Compound & Space group & System & Functional & Result & expt. \\
\hline
Mn2GaAl(AsO4)4 & C2, No. 5 & - & r2SCANh & formation energy from the elements -1.73 eV/atom & - \\
Li5Ni6O9 & P1, No. 1 & - & r2SCAN+U & average volume per atom 8.7 Å3/atom & - \\
KTlBiF6 & Cmmm, No. 65 & - & HSE06 hybrid DFT & calculated direct band gap 3.46 eV; calculated energy gap including spin-orbit interaction 3.23 eV & - \\
TlGaO3 & P63/mmc, No. 194 & - & HSE06 hybrid DFT & calculated direct band gap 1.94 eV & - \\
TaTcOsGe & F-43m, No. 216 & - & r2SCAN+rVV10 & calculated density 15.24 g/cm^3; energy above the convex hull of competing phases 6 meV/atom; crystal binding energy relative to isolated atoms 7.24 eV/atom; Fermi-level density of states 0.06 per eV per atom & - \\
SrSn2Sb2As4 & P-3m1, No. 164 & - & r2SCAN meta-GGA & shear modulus 30 GPa; Young's modulus (Y) 73 GPa & - \\
ZrTi3CrMn3Fe4 & Pm, No. 6 & - & r2SCAN meta-GGA & average volume per atom 14.1 Å3/atom & - \\
CoS2 (cobalt disulfide) & P63/mmc, No. 194 & double counting: fixed, kelvin: 600 & r2SCAN+DMFT at 600 K with a fixed double counting, paramagnetic & band gap of the paramagnetic state from DMFT 0.0 eV & CoS2 (Pa-3): band gap = 0 eV (a metal, no gap) \\